Q: What does r2SCAN+rVV10 give for Cd4TeSe3 [Pmm2]?
A: The shear modulus is 14.2 GPa, the Young's modulus is 39.0 GPa, the Poisson ratio is 0.37, the density is 5.66 g/cm³, the hydrostatic bulk modulus is 50.6 GPa and the universal anisotropy index is 1.2.

Task: estimate the r²SCAN result for Ni2RhInB [P4/mmm].
Answer: shear modulus 54.5 GPa, Young's modulus 150 GPa, Poisson ratio 0.37, density 9.24 g/cm³, hydrostatic bulk modulus 193 GPa and universal anisotropy index 3.0

Q: What does r²SCAN give for BaIr2Ga5 [Immm]?
A: The shear modulus is 34.9 GPa, the Young's modulus is 83.5 GPa, the Poisson ratio is 0.20, the density is 8.78 g/cm³, the hydrostatic bulk modulus is 41.7 GPa and the universal anisotropy index is 0.85.

Q: What does r²SCAN give for Ba2Zn3AlGe4 [P-4m2]?
A: The shear modulus is 41.0 GPa, the Young's modulus is 100 GPa, the Poisson ratio is 0.23, the density is 6.00 g/cm³, the hydrostatic bulk modulus is 60.9 GPa and the universal anisotropy index is 0.46.

Q: What does r2SCAN+rVV10 give for Y6ZnSb2 [P-62m]?
A: The shear modulus is 38.0 GPa, the Young's modulus is 95.0 GPa, the Poisson ratio is 0.25, the density is 5.62 g/cm³, the hydrostatic bulk modulus is 62.7 GPa and the universal anisotropy index is 0.26.

Task: estimate the r²SCAN result for Nb2IrSi2 [C2/m].
Answer: shear modulus 105 GPa, Young's modulus 272 GPa, Poisson ratio 0.30, density 9.45 g/cm³, hydrostatic bulk modulus 225 GPa and universal anisotropy index 0.39

Task: estimate the r²SCAN result for HfTaPt4 [C2/m].
Answer: shear modulus 83.0 GPa, Young's modulus 223 GPa, Poisson ratio 0.34, density 18.9 g/cm³, hydrostatic bulk modulus 235 GPa and universal anisotropy index 1.2

Q: What does r²SCAN give for CsMgPO4 [P2_1/c]?
A: The shear modulus is 17.0 GPa, the Young's modulus is 44.8 GPa, the Poisson ratio is 0.32, the density is 3.50 g/cm³, the hydrostatic bulk modulus is 39.1 GPa and the universal anisotropy index is 1.1.

Q: What does r²SCAN give for BaMg6In2 [P4/mmm]?
A: The shear modulus is 21.7 GPa, the Young's modulus is 54.4 GPa, the Poisson ratio is 0.25, the density is 3.55 g/cm³, the hydrostatic bulk modulus is 36.7 GPa and the universal anisotropy index is 2.5.

Q: What does r²SCAN give for NbRh3 [P6_3/mmc]?
A: The shear modulus is 139 GPa, the Young's modulus is 356 GPa, the Poisson ratio is 0.28, the density is 11.5 g/cm³, the hydrostatic bulk modulus is 274 GPa and the universal anisotropy index is 0.10.

Task: estimate the r²SCAN result for Ca2ZrO4 [Pbam].
Answer: shear modulus 73.8 GPa, Young's modulus 187 GPa, Poisson ratio 0.27, density 4.22 g/cm³, hydrostatic bulk modulus 132 GPa and universal anisotropy index 0.49

Q: What does r²SCAN give for KIn3Cr2O8(OH)6 [R-3m]?
A: The shear modulus is 27.7 GPa, the Young's modulus is 68.2 GPa, the Poisson ratio is 0.23, the density is 3.82 g/cm³, the hydrostatic bulk modulus is 39.9 GPa and the universal anisotropy index is 0.49.

Q: What does r²SCAN give for Ti4Al2ON [P-3m1]?
A: The shear modulus is 116 GPa, the Young's modulus is 283 GPa, the Poisson ratio is 0.22, the density is 4.41 g/cm³, the hydrostatic bulk modulus is 167 GPa and the universal anisotropy index is 0.08.

Q: What does r²SCAN give for TiTaMo [Cmcm]?
A: The shear modulus is 60.5 GPa, the Young's modulus is 164 GPa, the Poisson ratio is 0.35, the density is 10.7 g/cm³, the hydrostatic bulk modulus is 183 GPa and the universal anisotropy index is 0.45.

Task: estimate the r²SCAN result for CsRb2PuF6 [P21/c].
Answer: shear modulus 8.6 GPa, Young's modulus 23.1 GPa, Poisson ratio 0.34, density 4.75 g/cm³, hydrostatic bulk modulus 22.8 GPa and universal anisotropy index 0.65

Task: estimate the r²SCAN result for Ca5Ge2As6 [Pbam].
Answer: shear modulus 27.4 GPa, Young's modulus 69.4 GPa, Poisson ratio 0.27, density 4.17 g/cm³, hydrostatic bulk modulus 49.7 GPa and universal anisotropy index 0.86